At the transition-state theory with Eckart tunneling on PBE0-D3(BJ)//ωB97X-D3(BJ) level, the exchange reaction Al(C2H5)3(g) + SiCl(CH3)3(g) → Al(C2H5)2Cl(g) + Si(CH2CH3)(CH3)3(g) (remark: not checked against measurements) shows a log10 of the rate constant in cm³ molecule⁻¹ s⁻¹ (100 °C, high-pressure limit) of -27.3, a log10 of the rate constant in cm³ molecule⁻¹ s⁻¹ (200 °C, high-pressure limit) of -25.0, a log10 of the rate constant in cm³ molecule⁻¹ s⁻¹ (300 °C, high-pressure limit) of -23.4 and a log10 of the rate constant in cm³ molecule⁻¹ s⁻¹ (400 °C, high-pressure limit) of -22.2.